Calculated properties

We ran DFT (r2SCAN) on Ag2GaO3 (C2/m) and found that its cell volume per atom is 13 Å^3/atom.

We ran r²SCAN+rVV10 on LuScSb2 (P-3m1) and found that its cell volume per atom is 27 Å^3/atom.

We ran DFT (r2SCAN) on Y2FeGaO6 (P31m) and found that its cell volume per atom is 12 Å^3/atom.

When Ba2PdGe3 (P6/mmm) is calculated with DFT (r2SCAN), the cell volume per atom is 27 Å^3/atom.